Calculated properties

## aluminum hafnium niobium oxide AlHf2NbO8 in Cmm2, no. 35
GGA-PBEsol results
remark: doubtful
electron effective mass: 1.07 electron masses